[HISS] gallium on the silicon site near the SiO2/Si3N4 interface, 1.1 Å from interface 2 in a-SiO2, coordinated by 1 N and 3 O (remark: one site in one model; the same calculation in HSE06 missed its lab check): 0/-1 trap level above the valence band edge of amorphous Si3N4 = 0.52 eV